We ran rev-vdW-DF2 on the NiSi(010) surface step CH$_3$CHCH$_2$N(CH$_3$)CH$_3$(ad) → CH$_3$N(CH$_3$)CH$_2$CHCH$_2$(ad) + H(ad) (Ni/Si-terminated, cell edges b < a < c) and found that its C-H distance in the transition state (breaking bond) is 1.73 Å, its magnitude of the transition state's imaginary frequency (rigid slab) is 669 cm-1, its net Bader charge on the adsorbate in the transition state is -0.86 e and its zero-point correction to the forward barrier is -0.18 eV.

When the reaction Cu(hfac)(cod)* → Cu(CF3C(O)CC(CF3)O)(cod)* + H* on Al-terminated θ-CuAl2(001) precovered with 21.9 Cu per nm² (1.83 nm² cell, cod: 1,5-cyclooctadiene, hfac: hexafluoroacetylacetonate) is calculated with rev-vdW-DF2 (remark: the barrier may be far too high, as the path may not begin at the reactant's lowest pose; counts from the reactant's rearranged layer; the top may be too high, as its layer is in a higher form than the reactant's; the layer is metastable), the C-H distance in the transition state (breaking bond) is 1.68 Å, the magnitude of the transition state's imaginary frequency (rigid slab) is 698 cm-1, the net Bader charge on the adsorbate in the transition state is -0.68 e and the zero-point correction to the forward barrier is -0.17 eV.

When the decomposition of adsorbed Rh(acac)2 to adsorbed Rh(CH$_3$C(O)CHC(CH$_2$)O)(acac) and adsorbed atomic hydrogen on Rh(100) (acac: acetylacetonate) is calculated with rev-vdW-DF2, the C-H distance in the transition state (breaking bond) is 1.38 Å, the magnitude of the transition state's imaginary frequency (rigid slab) is 590 cm-1, the net Bader charge on the adsorbate in the transition state is -0.45 e and the zero-point correction to the forward barrier is -0.09 eV.

We ran rev-vdW-DF2 on the reaction HCOOH* → COOH* + H* on Ru(0001) precovered with 5.9 Cl per nm² (1.02 nm² cell) and found that its C-H distance in the transition state (breaking bond) is 1.19 Å, its magnitude of the transition state's imaginary frequency (rigid slab) is 93 cm-1, its net Bader charge on the adsorbate in the transition state is -0.08 e and its zero-point correction to the forward barrier is -0.06 eV.

When the reaction C2H5* → CH3CH* + H* on Al-terminated Ni2Al3(10-11) is calculated with rev-vdW-DF2, the C-H distance in the transition state (breaking bond) is 1.72 Å, the magnitude of the transition state's imaginary frequency (rigid slab) is 1145 cm-1, the net Bader charge on the adsorbate in the transition state is -1.51 e and the zero-point correction to the forward barrier is -0.17 eV.

We ran rev-vdW-DF2 on the reaction Ir(cod)(Cp)* + O* → Ir(cyclo[CCH$_2$CH$_2$CHCHCH$_2$CH$_2$CH])(Cp)* + OH* on Ir(100) (cod: 1,5-cyclooctadiene) (remark: a lower path, on which other bonds change too, may exist; a much lower path may exist) and found that its C-H distance in the transition state (breaking bond) is 1.28 Å, its H-O distance in the transition state (forming bond) is 1.35 Å, its magnitude of the transition state's imaginary frequency (rigid slab) is 982 cm-1, its net Bader charge on the adsorbate in the transition state is -0.29 e and its zero-point correction to the forward barrier is -0.14 eV.

When the decomposition of surface-bound CH$_3$CH(CH$_3$)OH to surface-bound CH$_3$CH(CH$_2$)OH and H on Mo(110) with 2.9 coadsorbed (CH$_3$)$_3$CN per nm² (slab cell with a surface area of 1.75 nm²) is calculated with rev-vdW-DF2, the C-H distance in the transition state (breaking bond) is 1.50 Å, the magnitude of the transition state's imaginary frequency (rigid slab) is 1036 cm-1, the net Bader charge on the adsorbate in the transition state is -0.40 e and the zero-point correction to the forward barrier is -0.14 eV.

When the reaction Ti(N(CH3)2)2Cl2* → Ti(CH3NCH2)(N(CH3)2)Cl2* + H* on Al-terminated γ-TiAl(110) precovered with 7.3 Cl per nm² (slab cell with a surface area of 1.37 nm²) is calculated with rev-vdW-DF2 (remark: the layer has a lower arrangement that the search missed; the barrier may be too high, as the path starts above the reactants' lowest state; the surface itself rearranges; counts from the reactant's rearranged layer; the top may be too high, as its layer is in a higher form than the reactant's; the search may have missed a lower arrangement of the layer; may include a further rebuilding of the surface; the layer is metastable; the barrier may be too low, as DFT didn't follow the whole path), the C-H distance in the transition state (breaking bond) is 1.54 Å, the magnitude of the transition state's imaginary frequency (rigid slab) is 1043 cm-1, the net Bader charge on the adsorbate in the transition state is -1.31 e and the zero-point correction to the forward barrier is -0.11 eV.